According to r2SCAN+rVV10, C₄H₉Cl₃Sn (P2₁/m, monoclinic) has an electron density of states mass of 2.3 m_e, an effective density of conduction states at 300 K of 8.9e+19 per cm³, a distance to the next conduction band of 0.15 eV, a hole mass of 2.2 m_e, a hole density of states mass of 7.4 m_e and an effective density of valence states at 300 K of 5.1e+20 per cm³.
According to r2SCAN+rVV10, CmTe2 (P4/nmm) has a net moment of 0.00 μB per formula unit.
According to r²SCAN, PrGeSi (Imma, orthorhombic) has a plasma frequency of 5.07 eV, a rms Fermi velocity of 7.70 ×10⁵ m/s, a resistivity times mean free path of 15.7 ×10⁻¹⁶ Ω m², a lowest plasma frequency of 4.25 eV, a highest plasma frequency of 5.97 eV and a resistivity times mean free path along best axis of 12.3 ×10⁻¹⁶ Ω m².
At the r2SCAN+U level, VZrF₆ (Fm3̄m, cubic) shows an electron density of states mass of 5.0 m_e, an effective density of conduction states at 300 K of 2.8e+20 per cm³, a distance to the next conduction band of its spin of 0.07 eV, a hole mass of 12 m_e, a hole density of states mass of 16 m_e and an effective density of valence states at 300 K of 1.6e+21 per cm³.
At the r2SCAN+rVV10 level, ZnCuI₃ (P1̄, triclinic) shows a nearest neighbours (Cu–Cu) of 2.53 Å, a nearest neighbours (Cu–I) of 2.60 Å and a nearest neighbours (Zn–I) of 2.63 Å.
According to r²SCAN, AlZn₄Au₃Ca₂ (P4̄m2, tetragonal) has a bulk modulus of 77 GPa.
According to r²SCAN, the 121Sb Mössbauer spectrum of LiSb₄F₁₃ (I4̄, tetragonal) has an isomer shift against InSb (Sb) of -7.45 mm/s, a quadrupole coupling (Sb) of 15.11 mm/s, a field gradient Vzz (Sb) of -34.5 ×10²¹ V/m² and a field gradient's asymmetry (Sb) of 0.16.
According to r2SCAN+U shifted to the HSE06 gap, BaMgWF7 (P21/c) has an onset of direct absorption at 1 per μm of 5.57 eV, a calculated onset above band gap of 1.61 eV, an onset of direct absorption at 10 per μm of 8.44 eV, a direct absorption at 589 nm of 0.00 per μm and an efficiency of an ideal solar cell 0.5 μm thick by direct absorption of 0.0 %.
At the r2SCAN+U+rVV10 level, Co₂TlSbCl₈ (C2/m, monoclinic) shows a distance to the next valence band of its spin of 0.16 eV.
At the r²SCAN level, Mg5Ga (Amm2) shows an elastic constant (C11) of 73.8 GPa, an elastic constant (C12) of 28.4 GPa, an elastic constant (C13) of 25.9 GPa, an elastic constant (C22) of 68.7 GPa, an elastic constant (C23) of 32.4 GPa and an elastic constant (C33) of 73.8 GPa.
According to HSE, V4SbTe8 (F-43m) has a calculated band gap of 0.0 eV.
At the r²SCAN level, Ti3Mn2Ag (P4/mmm) shows a resistivity times mean free path along worst axis of 16.5 ×10⁻¹⁶ Ω m².
According to HSE, PaHSeBr (R3m, rhombohedral) has a sizes of the largest moments within atomic spheres (Pa) of 0.78 μB.
At the r²SCAN level, NiMnTe6 (R-3) shows a log moment slope with log volume of 1.46 and a hydrostatic bulk modulus of 37.6 GPa.
According to r²SCAN, AuIn3O6 (P-1) has an electron mass (at 19° from c) of 0.21 m_e, an electron mass (at 11° from the normal to the ac plane) of 0.24 m_e and an electron mass (at 19° from the normal to the bc plane) of 0.29 m_e.
At the r²SCAN level, Zn₃Ni₆Mn (P2₁/m, monoclinic) shows a states at the Fermi level of 0.49 per eV per atom.
At the r2SCAN+U level, Cu₂Y₂O₅ (C2/m, monoclinic) shows a net moment of 0.0 μB per atom.
At the r²SCAN level, HfTi2Pd9 (P4/mmm) shows a calculated band gap with spin-orbit coupling of 0.00 eV.
According to r2SCAN+U+rVV10, Mn₂PbCsCl₈ (P3̄, trigonal) has an energy of formation of -1.5 eV per atom.
At the r²SCAN level, InPdRhTi (I4̄m2, tetragonal) shows a field gradient Vzz (Ti) of -0.23 ×10²¹ V/m², a field gradient's asymmetry (Ti) of 0.00, a quadrupole coupling size (Ti) of 1.38 MHz, a highest NQR line (Ti) of 0.295 MHz, a field gradient Vzz (Rh) of -3.58 ×10²¹ V/m² and a field gradient's asymmetry (Rh) of 0.00.
At the r2SCAN+rVV10 level, chalcopyrite GaInSb₂ shows a calculated band gap of 0.3 eV. As measured, Ga0.5In0.5Sb (alloy, F-43m) has a band gap of 0.43 eV.
According to r²SCAN, Ga₅Ir₃La₂ (Ibam, orthorhombic) has an absorption of a small sphere in water (400 to 700 nm) of 15 μm²/μm³ and an absorption of a small sphere in water (700 to 1350 nm) of 6.0 μm²/μm³.
According to r²SCAN, GaRuNiCr (F4̄3m, cubic) has an energy of formation of -0.2 eV per atom.
According to r²SCAN, PdLa₈Ge₅ (I4̄, tetragonal) has a volume of 29 Å³ per atom.